tetragonal Cu3Ru2 (I4/mmm, tetragonal) / HSE (remark: without LO-TO splitting) / highest zone-center phonon: 233 cm⁻¹
corundum-type In2S3, -2% biaxial strain in the (11-20) plane / GGA-PBEsol / energy relative to the unstrained cell: 6.247 meV/atom / mean in-plane stress, positive in tension: -2.324 GPa
tetragonal PtV (P4/mmm, tetragonal) / HSE / lowest optical phonon at the zone centre (negative if imaginary): 177.1 cm⁻¹
L1₂-ordered AgPd3, -2.25% biaxial strain in the (001) plane / optB88-vdW / calculated band gap: 0.00 eV